First-principles data

the vapor-phase ligand metathesis of MoO2(C2H5)Br with Zn(C2H5)2 giving MoO2(C2H5)2 and Zn(C2H5)Br was studied in ωB97X-D3(BJ), where its Mo–Br bond distance (reacting bond, first reactant) equals 2.40 Å, its MBO(Mo–Br) for the reacting bond in the first reactant equals 1.00, its q_Hirshfeld(Mo) in the first reactant equals 0.85 e, its internuclear distance of the reacting Zn–C bond in the second reactant equals 1.96 Å, its MBO of the reacting Zn–C bond in reactant 2 equals 0.97 and its q(Zn) (Hirshfeld, second reactant) equals 0.48 e.

Within ωB97X-D3(BJ), the pre-reaction complex of the gas-phase ligand exchange MoBr4 + SiH2Cl2 → MoHBr3 + SiHBrCl2 (in the S = 1 spin state) is found to have a Mo-Br internuclear distance for the bond broken in going from reactants to products of 2.38 Å, a Mayer bond order of the reaction's scissile Mo–Br bond of 1.11, a Si-H internuclear distance for the bond broken in going from reactants to products of 1.47 Å, a Mayer bond order of the reaction's scissile Si–H bond of 0.95, a Mo–H distance (bond formed in the reaction) of 3.50 Å and a Mayer bond order of the Mo–H bond formed in the reaction of 0.00.

Within ωB97X-D3(BJ), the gas-phase insertion MoO2Br2 + SiHCl → MoO2(SiHBrCl)Br is found to have a Mo–Br bond distance (reacting bond, first reactant) of 2.38 Å, a MBO(Mo–Br) for the reacting bond in the first reactant of 1.03 and a q_Hirshfeld(Mo) in the first reactant of 0.83 e.